4H-cadmium(II) bromide, two-dimensional (2D) nanosheet, 2 monolayers; mTASK; valence band maximum below the vacuum level 7.87 eV